Calculated properties

r2SCAN predicts that orthorhombic GePO2F5 (#24) has a cell volume per atom of 13.3 Å³ per atom.
r2SCAN+rVV10 predicts that V2OCl2 (I4/mmm) has a ρ of 3.62 g/cm^3 and an energy of cohesion of 4.82 eV/atom.
PBE gives tetragonal intermetallic Hf4Zr2Ni3 (#140) a formation energy from the elements of -0.33 eV/atom.
r2SCAN gives Y3C4S (I4/mmm) a ρ of 4.48 g/cm^3, an energy of cohesion of 6.57 eV/atom and an electronic density of states at the Fermi level N(EF) of 0.301 per eV per atom.